DFT results

* WMoS2Te2 (P-6m2), -1.5% uniaxial strain along [1-100]: DFT (r2SCAN) computed bandgap 0.00 eV
* Ag3Cd (Pnnm): DFT (PBEsol) computed bandgap 0.00 eV
* In$_{2}$AlGaAs$_{4}$ (Pm, monoclinic): hybrid DFT (HSE06) computed bandgap 0.77 eV
* Mo$_{2}$SeTe$_{3}$, atomically thin sheet, uniaxially strained in-plane by +1%, normal to a shortest lattice vector, remaining dimensions unchanged: DFT (r2SCAN) computed bandgap 1.31 eV
* Sr$_{3}$O$_{2}$Se (P-3m1, trigonal), fixed Sr$_{3}$O$_{2}$S cell: GW (G0W0@LDA) computed bandgap 2.78 eV
* TiIr$_{2}$NbO$_{8}$ (Cmmm, orthorhombic), at 4 GPa: revPBE computed bandgap 0.00 eV
* Ti$_{4}$TaNb$_{2}$Al$_{9}$ (Pmmm, orthorhombic), +1% (010) biaxial strain: DFT (PBEsol) computed bandgap 0.00 eV
* ZnSn$_{3}$O$_{4}$ (P4mm, tetragonal), at 1 GPa: PBE0@PBE computed bandgap 2.13 eV